Computed values

Sr2Ni3(100) surface (space group Immm), 8.4 Å film / hybrid DFT (HSE06) / calculated VBM–CBM gap: 0.00 eV